DFT results

We ran GGA-PBE on cubic Sr3Ni4Ga4 (space group I-43m) and found that its lattice constant a is 7.589 Å. When monoclinic Nb3WNi4Si4 (space group Pm) is calculated with GGA-PBE, the density of states within about 0.4 eV of the Fermi level is 0.567 states/eV per atom. We ran GGA-PBEsol on cubic Au2PdSn (space group Fm-3m) (keeping the Au2NiSn lattice) and found that its density of states within about 0.2 eV of the Fermi level is 0.392 states/eV per atom and its mean Fermi velocity is 8.871 10⁵ m/s. When trigonal ordered MgS0.5Se0.5 (space group P3m1) is calculated with GGA-PBEsol, the density is 2.730 g/cm³, the mean distance to the nearest neighbour is 2.485 Å, the lattice constant a is 4.122 Å, the lattice constant c is 13.20 Å and the mean distance from the Mg site to its 4 nearest neighbours is 2.509 Å. When trigonal ordered W0.5Mo0.5Al5 (space group P312) is calculated with MACE-MPA-0 (machine-learned potential) (remark: without LO-TO splitting), the highest zone-center phonon frequency is 325 cm-1. When RhCoCuAl (space group F-43m) is calculated with GGA-PBE, the formation energy is -0.30 eV/atom. When cubic Li2AuSn (space group F-43m) is calculated with PBE+D3(BJ), the density of states within about 0.2 eV of the Fermi level is 0.245 states/eV per atom and the mean Fermi velocity is 10.75 10⁵ m/s. We ran GGA-PBE on cubic MoRe (space group Pm-3m) and found that its volume is 15.4 Å³/atom. When orthorhombic CsRbPdIBr5 (space group Imm2) is calculated with rev-vdW-DF2, the shear modulus (Hill average) is 7.18 GPa, the Young's modulus (Hill average) is 18.52 GPa, the Poisson's ratio (Hill average) is 0.289, the longitudinal speed of sound in a polycrystal is 2.289 km/s, the transverse speed of sound in a polycrystal is 1.246 km/s and the elastic Debye temperature is 127.8 K. When rhombohedral ordered NaCl0.5Br0.5 (space group R-3m) (keeping the Ag2ClBr lattice) is calculated with DFT-LDA, the bulk modulus is 43 GPa. We ran GGA-PBEsol on orthorhombic Al3PN2 (space group Cmc21) (remark: doubtful) and found that its hole mass (harmonic mean over directions) is 0.996 m_e. When TiNbN2 (space group P4/mmm) (+0.5% uniaxial strain along [001]) is calculated with GGA-PBEsol, the mean transverse strain is -0.070 %.